* Y3Co2B2N3 (I4/mmm): r2SCAN meta-GGA formation energy -1.3 eV per atom
* Y4Zr3O12 (P1): r2SCAN meta-GGA formation energy -3.8 eV per atom
* Sc2Se4Zn (Fd-3m, cubic): r2SCAN+rVV10 formation energy -1.6 eV per atom
* Tl2BaSnTe4 (I-42m): r2SCAN meta-GGA formation energy -0.8 eV per atom
* CaLaN4 (P4/mmm, tetragonal): r2SCAN meta-GGA formation energy -0.8 eV per atom
* Co3Ga9Gd2 (Cmcm, orthorhombic): r2SCAN meta-GGA formation energy -0.4 eV per atom
* Ba3CoO5 (P4/ncc, tetragonal): r2SCAN meta-GGA formation energy -2.4 eV per atom
* Sr4Al6MoO16 (I-4m2): r2SCAN meta-GGA formation energy -3.2 eV per atom
* ThOs2SiC (Cmcm): r2SCAN meta-GGA formation energy -0.6 eV per atom
* Ba3Hf2O7 (I4/mmm, tetragonal): r2SCANh formation energy -3.5 eV per atom
* Bi3AsS3 (R3m): r2SCAN meta-GGA formation energy -0.3 eV per atom
* N2SiTi4 (Cmcm, orthorhombic): r2SCAN meta-GGA formation energy -1.4 eV per atom
* alpha-MoNiO4: r2SCAN meta-GGA formation energy -1.8 eV per atom; vs observed: formation enthalpy -251.3 kcal/mol (298 K)
* CuInGeSe4 (I-4): r2SCAN+rVV10 formation energy -0.4 eV per atom
* CaCuFS (P4/nmm, tetragonal): HSE06 hybrid DFT formation energy -2.2 eV per atom
* ThCr2Si2-type As2Rh2Sr: r2SCAN meta-GGA formation energy -0.9 eV per atom